Simulation summary

| compound | space group | system | method | remark | result | measured |
|---|---|---|---|---|---|---|
| L12-ordered PtFe3 | - | - | BEEF-vdW | - | DOS near EF (about ±0.4 eV) 1.109 states/eV per atom; spin polarization ratio near the Fermi energy -44.66 %; largest single-site spin moment (m_max) 2.639 Bohr magnetons | ordered moment 2.7 μB (Cu3Au type, for Fe, 4.2 K, atomically ordered) |
| MoWSSe3 | P2/m, #10 | chlorine replacing selenium (Cl_{Se}) (site 3 of 3), site fraction 1/12 | LDA | - | calculated largest spacing between adjacent energy levels near the Fermi level 0.456 eV; calculated HOMO-LUMO energy gap ΔEHL 0.000 eV | - |
| Rh2Ru | P-3m1, #164 | (11-20) surface plane, film thickness 5.3 Å | PET-MAD-S 1.6 (machine-learned potential) | - | E_surf 2.88 J m-2 | - |
| Rh3Ru2OsBa3P6 | F222, #22 | - | PET-MAD-S 1.6 (machine-learned potential) | - | polycrystalline transverse sound velocity 2.532 km/s; Debye temperature from elastic constants 308.8 K | - |
| CsHgBiF6 | P312 | (11-20) surface, 12.5 Å film | HSE12+SOC | - | E_vac − E_VBM 7.82 eV | - |
| TiVCl6 | C2/m | Zr substituting for V, 1 in 4 | r2SCAN | - | total spin moment ms of the cell 1 Bohr magnetons; largest single-site spin moment (m_max) 2.270 Bohr magnetons | - |
| GaZnHf4 | P4/mcc, #124 | (101) surface plane, film thickness 8.1 Å | r²SCAN+SOC | - | E_vac − EF 3.74 eV | - |
| InSbO3 | - | mercury replacing indium (Hg_{In}) in a sheet, site fraction 1/6 | PBEsol | - | E_vac − EF 5.35 eV | - |
| Pb2CdSe2Te | Immm | (010) surface, 9.1 Å film | PBEsol | - | E_surf 0.29 J m-2 | - |
| Al3InNb12 | Pmmm, #47 | - | PBEsol | - | DOS near EF (about ±0.4 eV) 1.218 states/eV per atom | - |
| Sn2Si3Ge | P21 | - | LDA | doubtful: it includes the strain energy of another functional's geometry | alloy formation enthalpy from the P21 parent compounds SiGe and SnSi -2.013 meV/atom | - |
| AlInPd4La2 | P-3m1, #164 | (10-10) surface plane, film thickness 3.9 Å | r2SCAN | - | E_surf 1.38 J m-2 | - |
| MAX-phase GaTa2C | - | lead replacing tantalum (Pb_{Ta}), site fraction 1/16 | HSE06 | - | DOS near EF (about ±0.4 eV) 0.304 states/eV per atom | - |
| CoIr4 | R-3m, #166 | (10-11) surface plane, film thickness 9.3 Å | r2SCAN | - | DOS near EF (about ±0.2 eV) 1.131 states/eV per atom; spin polarization ratio near the Fermi energy -7.87 %; largest single-site spin moment (m_max) 2.099 Bohr magnetons | - |
| AuBa4PSeS | Pm, #6 | - | r²SCAN0 | - | calculated band gap 1.72 eV | - |
| alpha-InCuSe2 | - | hafnium replacing indium (Hf_{In}), site fraction 1/8 | HSE06 | - | calculated largest spacing between adjacent energy levels near the Fermi level 0.910 eV; calculated HOMO-LUMO energy gap ΔEHL 0.000 eV | undoped InCuSe2 (chalcopyrite, I-42d): band gap 0.99 eV |
| Bi2RuNaO6 | P21/c, #14 | - | HSE06 | not the ground state | net magnetization 0.30 μ_B/atom | - |
| Ga5As2Sb3 | I-4m2, #119 | (100) surface plane, film thickness 6.3 Å | HSEsol | - | calculated band gap 0.46 eV | - |
| Ga8P5Sb3 | R3, #146 | - | HSE06 | - | calculated largest spacing between adjacent energy levels near the Fermi level 0.244 eV; calculated HOMO-LUMO energy gap ΔEHL 0.244 eV | - |
| Cr5NaSe8 | C2/m, #12 | - | r2SCAN | - | largest single-site spin moment (m_max) 3.087 Bohr magnetons | - |
| Al3In2Sb5 | I-4m2, #119 | (100) surface plane, film thickness 8.9 Å | HISS | - | E_vac − E_VBM 5.32 eV | - |
| Zn2Cd3Mg3S8 | P-4, #81 | silver replacing magnesium (Ag_{Mg}) (site 1 of 2), site fraction 1/6 | MS1 | - | calculated largest spacing between adjacent energy levels near the Fermi level 2.034 eV; calculated HOMO-LUMO energy gap ΔEHL 0.000 eV | - |
| HgMnRb2Cl6 | Fm-3m, #225 | - | r2SCAN | not the ground state | CBM effective mass 0.28 mₑ | - |
| MnN | Fm-3m, #225 | bromine replacing nitrogen (Br_{N}), site fraction 1/16 | rev-vdW-DF2 | not the ground state; doubtful: it includes the strain energy of another functional's geometry | energy of substitution 4.57 eV | - |
| Sn2CuNiPd4 | Pmmm, #47 | platinum replacing palladium (Pt_{Pd}) (site 1 of 3), with 12.5% platinum | r2SCAN | - | a-axis lattice constant 3.896 Å; b 4.027 Å; unit-cell edge length c 7.718 Å; ⟨d⟩ from the doped site to its 12 NNs 2.776 Å; relative change in mean atomic volume 0.183 % | - |
| Sc4C3 | I-43d, #220 | rhodium replacing scandium (Rh_{Sc}), site fraction 1/16 | r2SCAN | - | energy of substitution 2.45 eV | - |
| Cu2MgSe2 | R-3m, #166 | (11-20) surface plane, film thickness 15.7 Å | HSEsol | - | calculated band gap 1.45 eV | - |
| AlMn | P4/mmm, #123 | scandium replacing manganese (Sc_{Mn}), site fraction 1/16 | PBEsol | - | a-axis lattice constant 2.744 Å; unit-cell edge length c 3.475 Å; ⟨d⟩ from the doped site to its 12 NNs 2.735 Å; relative change in mean atomic volume 2.691 % | - |
| FeW2Ta3 | P4/mmm, #123 | aluminum replacing iron (Al_{Fe}), site fraction 1/4 | PET-OMat-S (machine-learned potential) | - | energy of substitution 0.13 eV | - |
| Sn3GeSi10 | Cm, #8 | phosphorus replacing silicon (P_{Si}) (site 9 of 10), site fraction 1/50 | PBEsol | - | DOS near EF (about ±0.4 eV) 0.171 states/eV per atom | - |
| RhIrLa2Mg4 | Amm2, #38 | calcium replacing magnesium (Ca_{Mg}) (next to 2 Ir, 5 La, 4 Mg and 1 Rh), site fraction 1/12 | PBEsol | - | DOS near EF (about ±0.4 eV) 0.645 states/eV per atom | - |
| FeCo5 | P-62m | (10-10) surface, 14.8 Å film | EAM (force field) | - | E_surf 2.21 J m-2 | - |